Calculated properties

Calculations on Na2ScInSi4O12 (C2) with r2SCAN yield a conduction-band effective mass of 0.52 m0.
With r2SCAN, we obtain for CaPd4Sn6 (I-42m) (remark: elastically unstable) a 11 component of the elastic stiffness tensor in Voigt notation of 84.6 GPa, a 12 component of the elastic stiffness tensor in Voigt notation of 94.8 GPa, a 13 component of the elastic stiffness tensor in Voigt notation of 60.8 GPa, a 33 component of the elastic stiffness tensor in Voigt notation of 137 GPa, a 44 component of the elastic stiffness tensor in Voigt notation of 18.1 GPa and a 66 component of the elastic stiffness tensor in Voigt notation of 0.3 GPa.
Calculations on orthorhombic Sr4Fe4O11 (Pnnm) with r2SCAN+U yield a net magnetization of 0.0 Bohr magnetons per atom.
With r2SCAN, we obtain for tetragonal VPd2Pt9 (P4/mmm) a J_s of 0.038 T and a spin polarization ratio at the Fermi level of 25 %.
Calculations on trigonal Ba5Ir2O9 (P321) with r2SCAN shifted to the HSE06 gap yield a calculated absorption onset relative to the band gap of 0.20 eV, a photon energy hν at the 10 per micron onset of direct absorption of 2.58 eV, an optical absorption coefficient for vertical transitions at a wavelength of 589 nm of 3.0 per μm and an ideal PCE at 0.5 μm absorber thickness (direct transitions only) of 24.4 %.
With r2SCAN+U, we obtain for La3Al2TiO9 (C2/m) a Ti NQCC (absolute value) of 41.0 MHz and a highest pure quadrupole resonance frequency of titanium of 8.72 MHz.
Calculations on Mg2In9Ga (P4/mmm) with r2SCAN yield a bulk resistivity times mean free path along the axis where the product is largest of 11.1 ×10⁻¹⁶ Ω m².
With r2SCAN, we obtain for orthorhombic VRuRhPt (Pmmm) a Pt 5d electron count per atom (filled states) of 8.8 and an occupied Pt 5d band centre relative to E_F of -4.46 eV.
Calculations on the 119Sn Mössbauer resonance in orthorhombic Ag3Ga2Sn (Cmcm) with r2SCAN yield an isomer shift (IS) at the Sn site relative to CaSnO3 or SnO2 of 2.46 mm/s, a tin quadrupole splitting Δ of 0.70 mm/s, a principal EFG component V_zz at the Sn site of -8.20 ×10²¹ V/m² and a quadrupole asymmetry parameter for tin of 0.45.
With r2SCAN, we obtain for tetragonal Ca5RhAg4 (P4/mmm) a d_NN(Ca–Rh) of 3.00 angstrom and a d_NN(Ca–Ag) of 3.16 angstrom.
With r2SCAN+rVV10, we obtain for trigonal SrInPuCl6 (P-31c) a d_NN(Pu–Cl) of 2.73 angstrom, a d_NN(Sr–Cl) of 2.89 angstrom and a d_NN(In–Cl) of 3.15 angstrom.
With HSE06, we obtain for monoclinic Y2SnS4 (C2/m) a calculated bandgap energy of 1.5 eV.